crystal & case & theory & remark & reaction energy of the ligand uptake step [eV] \\
\hline
amorphous HfO2 with 6.7 F per nm² & reaction Hf(HCOO)3* + F* + HCOOH(g) → Hf(HCOO)4* + HF(g) at a top Hf atom (originally bonded to 5 F and 1 O), 1.19 nm² cell & ωB97M-V//r²SCAN+rVV10 & not checked against measurements; a state may be metastable; one patch of a glass that a learned potential made; the surface is metastable, as it has a lower form & 0.21 \\
non-crystalline AlF$_{3}$ & reaction Al* + F* + HCOOH(g) → Al(HCOO)* + HF(g) at a top Al atom (originally bonded to 5 F), 1.39 nm² cell & ωB97M-V//r²SCAN+rVV10 & not checked against measurements; one site of one small amorphous model & -0.43 \\
non-crystalline Al$_{2}$O$_{3}$ with 7.2 F atoms per square nanometre & reaction Al(NMe2)* + F* + Ga(NMe2)3(g) → Al(NMe2)2* + GaF(NMe2)2(g) at a top Al atom (originally bonded to 2 O and 2 F), 1.11 nm² cell & RPBE//r²SCAN+rVV10 & not checked against measurements; a state may be metastable; one patch of a glass that a learned potential made; the surface is metastable, as it has a lower form & 0.26 \\
HfO$_{2}$($\bar{1}$11) (monoclinic phase, bare surface) & reaction Hf(acnac)* + Hacnac(g) → Hf(acnac)2* + H* (on O) (acnac = 4-iminopent-2-en-2-olate) at a top Hf atom (originally bonded to 6 O), 1.31 nm² cell & RPBE//r²SCAN+rVV10 & not checked against measurements; a state may be metastable & -0.03 \\